Computed values

r²SCAN+D3(BJ) run on Mo₄S₇Te [P3m1, #156], neutral vacancy on the S sublattice (VS) (site 4 of 7), 36-atom cell, from the pure elements finished: formation energy E_f = 3.5 eV